Calculated properties

Crystal & Case & Method & Remark & Ga solution energy with β-Ga2O3 as the Ga source and monoclinic HfO2 as the sink [eV per Ga] \\
\hline
free-standing Hf0.5Zr0.5O2 slab (parent phase: monoclinic P21/c, orientation: (-111), cation layers: 6) & alternate Hf and Zr planes, no passivation, 2 Ga for Hf and 1 V_O per 44 Å² of cell area, dopants in the innermost layers & one-shot HSE06 on r2SCAN+rVV10 orbitals and geometries & not checked against measurements & 1.251 \\